Within rev-vdW-DF2, YLuCo2C2 (Fmmm) (remark: doubtful: it includes the strain energy of another functional's geometry) is found to have an energy of mixing from YCoC and LuCoC in the P42/mmc structure of 3.518 meV/atom.